With DFT-HSE06, we obtain for Br3Cl3Zr2 (Pmmn) a theoretical band gap of 1.03 eV.